{"compound": "Ta6Al2O11", "space_group": "P-3m1, #164", "method": "r2SCAN, harmonic", "lowest optical phonon at Γ (negative if imaginary) by r2SCAN [cm⁻¹]": 110, "highest phonon at Γ without the LO shift by r2SCAN [cm⁻¹]": 820, "lowest phonon among the waves that double the cell (negative if imaginary) by r2SCAN [cm⁻¹]": 51, "most imaginary phonon (negative, or 0 if there is none) by r2SCAN [cm⁻¹]": 0, "top of the phonon spectrum by r2SCAN [cm⁻¹]": 875, "mean phonon frequency by r2SCAN [cm⁻¹]": 384}